Pb2Sn2HgS5 (Cm) (+1.5% biaxial strain in the (010) plane, other dimensions held) was studied in MACE-MPA-0 (machine-learned potential), where its lowest optical phonon frequency at Γ (imaginary shown as negative) equals 23.37 cm⁻¹. the zirconium titanium telluride ZrTiTe₄ (P2/m) (-3% uniaxial strain along [001]) was studied in r2SCAN+D3(BJ), where its lowest optical phonon frequency at Γ (imaginary shown as negative) equals 80.44 cm⁻¹. Within HSE06, AgIn₂PSe₂ (I-4m2) is found to have a lowest optical phonon frequency at Γ (imaginary shown as negative) of 35.73 cm⁻¹. Within PBEsol, intermetallic Zr₂MoAu (P4/mmm) (+0.75% shear strain between [100] and [001]) (remark: doubtful: differences from other cells or methods may come from unequal k-meshes, smearings or other settings) is found to have a lowest optical phonon frequency at Γ (imaginary shown as negative) of 104.7 cm⁻¹. Within r2SCAN, the silver rhodium lead sulfide AgRhPbS₄ (Imma) is found to have a lowest optical phonon frequency at Γ (imaginary shown as negative) of 46.95 cm⁻¹, a mean phonon thermal conductivity κph at a temperature of 300 K of 2.867 W m-1 K-1 and a mean κ_lat of the monoisotopic crystal at room temperature of 2.875 W m-1 K-1. Within PET-OMAD-S (machine-learned potential), K2YBiS4 (P2/m) (+1.5% uniaxial strain along [100]) is found to have a lowest optical phonon frequency at Γ (imaginary shown as negative) of 59.67 cm⁻¹. Within PET-MAD-S 1.6 (machine-learned potential), wurtzite MgTe (P63mc) (-3% uniaxial strain along [11-20], other dimensions held) is found to have a lowest optical phonon frequency at Γ (imaginary shown as negative) of 36.57 cm⁻¹. Within HSE06, MgInBr₂Cl (P4/mmm) (+2% uniaxial strain along [110]) is found to have a lowest optical phonon frequency at Γ (imaginary shown as negative) of -30.00 cm⁻¹. Within vdW-DF-cx, SrCaNI (P-3m1) is found to have a lowest optical phonon frequency at Γ (imaginary shown as negative) of 52.23 cm⁻¹. Cs2SnCl2I2 (I4/mmm) (-0.8% biaxial strain in the (100) plane) was studied in PBEsol, where its lowest optical phonon frequency at Γ (imaginary shown as negative) equals 25.14 cm⁻¹. Within PBEsol, intermetallic Ti₂HfSn (Cmcm) is found to have a lowest optical phonon frequency at Γ (imaginary shown as negative) of 97.13 cm⁻¹, a dimensionless electron–phonon coupling λel-ph of 0.317 and an electron MFP at room temperature of 4.489 nm. Within r2SCAN, K2CsI2Br (Immm) is found to have a lowest optical phonon frequency at Γ (imaginary shown as negative) of 38.28 cm⁻¹, a relative permittivity εr (electronic contribution, averaged over directions) of 2.638 and a directionally averaged long-wavelength refractive index of 1.624.